First-principles data

crystal & symmetry & theory & remark & ΔEf [eV per atom] & experiment \\
\hline
trigonal VPt4Se8Te2 & P3m1, No. 156 & optPBE-vdW & - & -0.37 & - \\
orthorhombic Mo4Ir2PtAg & Pmm2, No. 25 & optB88-vdW & doubtful: it includes the strain energy of another functional's geometry & -0.11 & - \\
rhombohedral Ti2Nb5 & R-3m, No. 166 & RPA@r2SCAN & - & 0.04 & - \\
orthorhombic pentafluorophenylsilver & Cmcm, No. 63 & r2SCAN & doubtful: it includes the strain energy of another functional's geometry & -0.72 & - \\
cubic In3GaO & Pm-3m, No. 221 & PBEsol & - & -0.16 & - \\
monoclinic V3Ru2 & C2/m, No. 12 & HSE06 & - & -0.40 & - \\
trigonal zinc nitride & P-3m1, No. 164 & PBEsol & - & 0.19 & Zn3N2 (cubic, Ia-3): formation enthalpy -22.6 kJ/mol (298 K) \\
orthorhombic V2Fe3Pt3 & Pmmm, No. 47 & BLYP & doubtful: it includes the strain energy of another functional's geometry & -0.35 & - \\
tetragonal MnNi6Hg & P4/mmm, No. 123 & PBEsol & - & 0.05 & - \\
triclinic Pd2Pt13 & P-1, No. 2 & HSE06 & doubtful: it includes the strain energy of another functional's geometry & -0.01 & - \\
orthorhombic FeRh6Pd & Pmm2, No. 25 & r2SCAN & not the ground state; doubtful: it includes the strain energy of another functional's geometry & 0.02 & - \\
trigonal Y3PtLi2 & P-3m1, No. 164 & r2SCAN & - & -0.45 & - \\
trigonal PrAg3Sb2 & P-3m1, No. 164 & PBEsol & - & -0.38 & - \\
W2IrCo2Si4 & P3m1 & PET-OMat-S (machine-learned potential) & - & -0.21 & - \\
cubic VPtPdCu & F-43m, No. 216 & LDA & doubtful: it includes the strain energy of another functional's geometry & -0.19 & - \\
trigonal MoReGaC & P-3m1, No. 164 & HSE06 & - & 0.12 & - \\
orthorhombic gold monoiodide & Cmcm, No. 63 & rev-vdW-DF2 & - & -0.17 & AuI (P42/ncm): formation enthalpy 0.2 kcal/mol, or 0.0043 eV/atom (298 K) \\
trigonal HfSn3S6Se2 & P3m1, No. 156 & LDA & doubtful: it includes the strain energy of another functional's geometry & -0.75 & - \\
trigonal MoSiO2 & P3m1, No. 156 & r2SCAN+rVV10 & - & -1.33 & - \\
tetragonal NaCu2VSe4 & P-42m, No. 111 & PBEsol & - & -0.58 & - \\
orthorhombic Sc3InGa2N6 & Amm2, No. 38 & LDA & doubtful: it includes the strain energy of another functional's geometry & -1.20 & - \\
tetragonal Tl2NbBr2I4 & I4/mmm, No. 139 & SevenNet-0 (machine-learned potential) & doubtful: it relaxed to a cell whose proportions differ from the given one's by over 8% & -0.82 & - \\
β-cuprous aluminate & - & HSE06 & - & -2.08 & - \\
trigonal In5GaSb6 & P3m1, No. 156 & LDA & doubtful: it includes the strain energy of another functional's geometry & -0.06 & - \\
cubic W4PdGaS8 & F-43m, No. 216 & HSE06 & - & -0.57 & - \\
monoclinic CoIrAl2Cu2 & C2/m, No. 12 & rMS-RPBEl & doubtful: it includes the strain energy of another functional's geometry & -0.26 & - \\
triclinic NaInBi & P1, No. 1 & PBEsol & - & -0.18 & - \\
UFeAl & P-62m & PET-OMat-S (machine-learned potential) & - & -0.23 & formation enthalpy -74.1 kJ/mol (high-temperature calorimetry) \\
orthorhombic Ru2PtPdNi4 & Pmm2, No. 25 & LAK & doubtful: it includes the strain energy of another functional's geometry & 0.25 & - \\
orthorhombic Ga5NP4 & Imm2, No. 44 & PBEsol & - & -0.35 & - \\
trigonal Mo5S6 & P-31c, No. 163 & OFR2 & - & -0.58 & - \\
Fe6TlSn & P4/mmm & PBEsol & - & 0.23 & - \\